Computed values

AgCu2PS4 (Pmn21, #31) / DFT-PBEsol / photon energy at which the absorption coefficient reaches 10 μm⁻¹: 2.059 eV / optical reflectance for 589 nm light: 33.92 % / RI at 589 nm: 3.715 / absorption index k at 589 nm: 0.506 / RI at 193 nm: 2.288 / absorption index k at 193 nm: 1.679
LaYSc2O8 (Cm) / LC-ωPBE / photon energy at which the absorption coefficient reaches 10 μm⁻¹: 11.41 eV / optical reflectance for 589 nm light: 6.870 % / RI at 589 nm: 1.710 / absorption index k at 589 nm: 0.000 / RI at 193 nm: 1.799 / absorption index k at 193 nm: 0.000
Al3BaH3Ra2Si3 (R3, #146) / SCAN0 / photon energy at which the absorption coefficient reaches 10 μm⁻¹: 2.445 eV / optical reflectance for 589 nm light: 32.74 % / RI at 589 nm: 3.675 / absorption index k at 589 nm: 0.001 / RI at 193 nm: 1.314 / absorption index k at 193 nm: 2.201
La2Bi2O4IBr3 (I4mm) / HSE06+D3 / photon energy at which the absorption coefficient reaches 10 μm⁻¹: 4.638 eV / optical reflectance for 589 nm light: 14.76 % / RI at 589 nm: 2.248 / absorption index k at 589 nm: 0.000 / RI at 193 nm: 2.620 / absorption index k at 193 nm: 1.480
BrCl5Cs2Ni (I4mm, #107) / DFT-r2SCAN / photon energy at which the absorption coefficient reaches 10 μm⁻¹: 1.387 eV / optical reflectance for 589 nm light: 7.080 % / RI at 589 nm: 1.344 / RI at 193 nm: 1.747 / absorption index k at 193 nm: 0.001
SrCaAg4Ge2S8 (P222) / evGW0@r2SCAN / photon energy at which the absorption coefficient reaches 10 μm⁻¹: 3.355 eV / optical reflectance for 589 nm light: 19.92 % / RI at 589 nm: 2.612 / absorption index k at 589 nm: 0.011 / RI at 193 nm: 2.487 / absorption index k at 193 nm: 1.551
Ag2S3Si (Cmc21, #36) / GW (G0W0 from HSE06) / photon energy at which the absorption coefficient reaches 10 μm⁻¹: 3.743 eV / optical reflectance for 589 nm light: 18.04 % / RI at 589 nm: 2.477 / absorption index k at 589 nm: 0.000 / RI at 193 nm: 2.583 / absorption index k at 193 nm: 1.321
AgH4KTl2 (Imm2, #44) / LAK / photon energy at which the absorption coefficient reaches 10 μm⁻¹: 2.472 eV / optical reflectance for 589 nm light: 27.05 % / RI at 589 nm: 3.147 / absorption index k at 589 nm: 0.241 / RI at 193 nm: 1.223 / absorption index k at 193 nm: 1.216
As5Ga3In3P (R3, #146) / DFT-r2SCAN / photon energy at which the absorption coefficient reaches 10 μm⁻¹: 2.033 eV / optical reflectance for 589 nm light: 34.81 % / RI at 589 nm: 3.796 / absorption index k at 589 nm: 0.540 / RI at 193 nm: 1.210 / absorption index k at 193 nm: 2.517
RbICl6 (R-3m) / DFT-PBEsol / photon energy at which the absorption coefficient reaches 10 μm⁻¹: 2.125 eV / optical reflectance for 589 nm light: 33.25 % / RI at 589 nm: 3.682 / absorption index k at 589 nm: 0.380 / RI at 193 nm: 1.277 / absorption index k at 193 nm: 0.003
CdO5Zn4 (I-4, #82) / N12 / photon energy at which the absorption coefficient reaches 10 μm⁻¹: 2.455 eV / optical reflectance for 589 nm light: 13.68 % / RI at 589 nm: 2.087 / absorption index k at 589 nm: 0.376 / RI at 193 nm: 1.971 / absorption index k at 193 nm: 0.594
CsHg2TlTe2Se2 (C2) / PBEsol+D3(BJ) / photon energy at which the absorption coefficient reaches 10 μm⁻¹: 1.592 eV / optical reflectance for 589 nm light: 38.48 % / RI at 589 nm: 3.720 / absorption index k at 589 nm: 1.382 / RI at 193 nm: 1.475 / absorption index k at 193 nm: 1.722
Cd2TiO4 (P4322) / DFT-PBEsol / photon energy at which the absorption coefficient reaches 10 μm⁻¹: 2.797 eV / optical reflectance for 589 nm light: 21.30 % / RI at 589 nm: 2.714 / absorption index k at 589 nm: 0.017 / RI at 193 nm: 1.995 / absorption index k at 193 nm: 1.136
Cu3LiTe4Zr (P-43m, #215) / PBEsol0 / photon energy at which the absorption coefficient reaches 10 μm⁻¹: 3.326 eV / optical reflectance for 589 nm light: 23.04 % / RI at 589 nm: 2.846 / absorption index k at 589 nm: 0.000 / RI at 193 nm: 2.166 / absorption index k at 193 nm: 1.873
N3PSi4 (C2/m, #12) / DFT-r2SCAN / photon energy at which the absorption coefficient reaches 10 μm⁻¹: 2.085 eV / optical reflectance for 589 nm light: 27.50 % / RI at 589 nm: 3.119 / absorption index k at 589 nm: 0.492 / RI at 193 nm: 2.531 / absorption index k at 193 nm: 1.356
S5Sb2Si2Te (P1, #1) / r2SCAN+D3(BJ) / photon energy at which the absorption coefficient reaches 10 μm⁻¹: 1.909 eV / optical reflectance for 589 nm light: 38.38 % / RI at 589 nm: 4.138 / absorption index k at 589 nm: 0.680 / RI at 193 nm: 1.796 / absorption index k at 193 nm: 1.677
Bi3Ir4SbSe4 (R3, #146) / HSEsol / photon energy at which the absorption coefficient reaches 10 μm⁻¹: 1.815 eV / optical reflectance for 589 nm light: 50.90 % / RI at 589 nm: 5.701 / absorption index k at 589 nm: 1.241 / RI at 193 nm: 1.709 / absorption index k at 193 nm: 2.390
Mg2AgInS4 (Fmm2) / mBJ / photon energy at which the absorption coefficient reaches 10 μm⁻¹: 3.715 eV / optical reflectance for 589 nm light: 13.42 % / RI at 589 nm: 2.156 / absorption index k at 589 nm: 0.000 / RI at 193 nm: 2.413 / absorption index k at 193 nm: 0.792
Cd2InNaS4 (I-42m, #121) / DFT-r2SCAN / photon energy at which the absorption coefficient reaches 10 μm⁻¹: 3.191 eV / optical reflectance for 589 nm light: 18.92 % / RI at 589 nm: 2.538 / absorption index k at 589 nm: 0.062 / RI at 193 nm: 2.060 / absorption index k at 193 nm: 1.346
wurtzite silicon carbide, tin-for-silicon substitution (Sn_{Si}), substitution level 1/24 / DFT-PBEsol / photon energy at which the absorption coefficient reaches 10 μm⁻¹: 4.619 eV / optical reflectance for 589 nm light: 23.35 % / RI at 589 nm: 2.870 / absorption index k at 589 nm: 0.000 / RI at 193 nm: 3.665 / absorption index k at 193 nm: 2.929
HfLi4Pb4Rh4Ti3 (P-43m, #215) / DFT-HSE06 / photon energy at which the absorption coefficient reaches 10 μm⁻¹: 1.968 eV / optical reflectance for 589 nm light: 54.40 % / RI at 589 nm: 6.297 / absorption index k at 589 nm: 1.411 / RI at 193 nm: 1.520 / absorption index k at 193 nm: 2.535
Ag3CuSe8Zn2Zr2 (C2, #5) / DFT-PBEsol / photon energy at which the absorption coefficient reaches 10 μm⁻¹: 1.858 eV / optical reflectance for 589 nm light: 40.23 % / RI at 589 nm: 4.157 / absorption index k at 589 nm: 1.107 / RI at 193 nm: 1.941 / absorption index k at 193 nm: 1.584
AgLaO8S2 (P-3m1, #164) / DFT-r2SCAN / photon energy at which the absorption coefficient reaches 10 μm⁻¹: 5.822 eV / optical reflectance for 589 nm light: 6.954 % / RI at 589 nm: 1.716 / absorption index k at 589 nm: 0.000 / RI at 193 nm: 1.866 / absorption index k at 193 nm: 0.191
Zn2SnGeN4 (Pmn21) / DFT-r2SCAN / photon energy at which the absorption coefficient reaches 10 μm⁻¹: 3.192 eV / optical reflectance for 589 nm light: 19.22 % / RI at 589 nm: 2.531 / absorption index k at 589 nm: 0.254 / RI at 193 nm: 2.408 / absorption index k at 193 nm: 1.201